Computed values

When hexagonal Np₃Na₅O₁₂ (P6̄2m) is calculated with DFT-r2SCAN, the crystal density is 6.16 g/cc, the E_hull (compound itself excluded from the hull) is 33 meV atom⁻¹, the cohesive energy is 5.25 eV per atom and the total DOS at the Fermi energy is 0.73 per eV per atom.

When tetragonal Ga₂MnTi (I4/mmm) is calculated with DFT-r2SCAN, the crystal density is 6.76 g/cc, the E_hull (compound itself excluded from the hull) is 113 meV atom⁻¹, the cohesive energy is 3.69 eV per atom and the total DOS at the Fermi energy is 0.38 per eV per atom.

We ran DFT-r2SCAN on rhombohedral Mo₁₆Hf₁₆C₃₁ (R3m) (spin-restricted) and found that its crystal density is 10.83 g/cc, its cohesive energy is 7.29 eV per atom and its total DOS at the Fermi energy is 0.251 per eV per atom.

When cubic PtBiSe (P2₁3) is calculated with r2SCAN+rVV10, the crystal density is 11.80 g/cc, the E_hull (compound itself excluded from the hull) is -32 meV atom⁻¹, the cohesive energy is 4.15 eV per atom and the total DOS at the Fermi energy is 0.46 per eV per atom.

When triclinic Sr₇CuZr₈B₁₆O₄₈ (P1) is calculated with r2SCAN0, the crystal density is 4.12 g/cc and the E_hull (compound itself excluded from the hull) is 31 meV atom⁻¹.

When monoclinic RuSn₇Zn₈Cu₁₆S₃₂ (Cm) is calculated with r2SCANh, the crystal density is 4.62 g/cc and the E_hull (compound itself excluded from the hull) is 31 meV atom⁻¹.

We ran r2SCAN+rVV10 on orthorhombic TiCaO₃ and found that its crystal density is 4.08 g/cc, its E_hull (compound itself excluded from the hull) is -41 meV atom⁻¹ and its cohesive energy is 6.65 eV per atom. Experimentally, it has a density of 4.0439 g/cm³ (perovskite, orthorhombic (Pcmn), 298 K, X-ray diffraction).

We ran r2SCAN+rVV10 on rhombohedral GeS (R3m) and found that its crystal density is 4.23 g/cc and its cohesive energy is 3.77 eV per atom. When GeS (Pnma) is measured, the cohesive energy is 715 kJ/mol (heats of formation). When GeS (amorphous) is measured, the density is 3.31 g/cm³ (freshly precipitated powder).

When orthorhombic Ga₄Bi₂O₉ (P2₁2₁2) is calculated with DFT-r2SCAN, the crystal density is 7.15 g/cc, the E_hull (compound itself excluded from the hull) is -21 meV atom⁻¹ and the cohesive energy is 4.61 eV per atom.

We ran DFT-r2SCAN on ScRh2Cd (Fm-3m) and found that its crystal density is 9.26 g/cc, its E_hull (compound itself excluded from the hull) is 12 meV atom⁻¹, its cohesive energy is 4.66 eV per atom and its total DOS at the Fermi energy is 0.48 per eV per atom.

We ran DFT-r2SCAN on hexagonal PbRhEr (P6̄2m) and found that its crystal density is 12.42 g/cc, its E_hull (compound itself excluded from the hull) is -56 meV atom⁻¹ and its total DOS at the Fermi energy is 0.56 per eV per atom.

When alpha-Zn2V2O7 (C2/c) is calculated with DFT-r2SCAN, the crystal density is 3.95 g/cc, the E_hull (compound itself excluded from the hull) is -20 meV atom⁻¹ and the cohesive energy is 5.15 eV per atom.

We ran r2SCAN+rVV10 on Mg2MnWO6 (R3) and found that its crystal density is 5.96 g/cc, its E_hull (compound itself excluded from the hull) is 17 meV atom⁻¹ and its cohesive energy is 5.86 eV per atom.

We ran BEEF-vdW on orthorhombic ZnPdCa (Pnma) and found that its crystal density is 5.55 g/cc and its total DOS at the Fermi energy is 0.41 per eV per atom.

We ran DFT-r2SCAN on tetragonal GaAgS₂ and found that its crystal density is 4.66 g/cc, its E_hull (compound itself excluded from the hull) is -71 meV atom⁻¹ and its cohesive energy is 3.54 eV per atom. Measurements on it find a density of 4.702 g/cm³ (298 K).

We ran r2SCAN+rVV10 on tetragonal Cs₄SeBr₂ (I4₁/amd) and found that its crystal density is 3.82 g/cc and its cohesive energy is 2.93 eV per atom.

We ran r2SCAN+rVV10 on tetragonal Ti₃HfBa₄O₁₂ (I4mm) and found that its crystal density is 6.71 g/cc, its E_hull (compound itself excluded from the hull) is 6 meV atom⁻¹ and its cohesive energy is 6.77 eV per atom.

We ran DFT-r2SCAN on Fe8Al (R-3) and found that its crystal density is 7.40 g/cc, its E_hull (compound itself excluded from the hull) is 1 meV atom⁻¹, its cohesive energy is 4.64 eV per atom and its total DOS at the Fermi energy is 0.50 per eV per atom.

We ran DFT-r2SCAN on CaV2O6 (C2/m) and found that its crystal density is 3.57 g/cc, its E_hull (compound itself excluded from the hull) is 7 meV atom⁻¹ and its cohesive energy is 5.97 eV per atom.

When orthorhombic Cr₃C₂ is calculated with DFT-r2SCAN, the crystal density is 6.71 g/cc, the cohesive energy is 5.14 eV per atom and the total DOS at the Fermi energy is 0.471 per eV per atom. As measured, it has a density of 6.68 g/cm³ (orthorhombic, theoretical density) and a cohesive energy of 5.59 eV per atom (from measured formation heat and elemental cohesive energies).

When cubic BiSr₆O₈ (Fm3̄m) is calculated with DFT-r2SCAN, the crystal density is 5.33 g/cc, the E_hull (compound itself excluded from the hull) is 34 meV atom⁻¹, the cohesive energy is 5.01 eV per atom and the total DOS at the Fermi energy is 0.20 per eV per atom.

We ran rev-vdW-DF2 on monoclinic Ga₈BiGe₃Br₃₂ (C2/m) and found that its crystal density is 4.04 g/cc and its E_hull (compound itself excluded from the hull) is 36 meV atom⁻¹.

We ran DFT-r2SCAN on orthorhombic CuNi₂Y₂ (Immm) and found that its crystal density is 6.71 g/cc, its E_hull (compound itself excluded from the hull) is -4 meV atom⁻¹, its cohesive energy is 4.63 eV per atom and its total DOS at the Fermi energy is 0.56 per eV per atom.

When monoclinic Hf₈ON₂ (C2/m) is calculated with r2SCAN+rVV10, the crystal density is 13.40 g/cc, the E_hull (compound itself excluded from the hull) is 26 meV atom⁻¹, the cohesive energy is 7.30 eV per atom and the total DOS at the Fermi energy is 0.42 per eV per atom.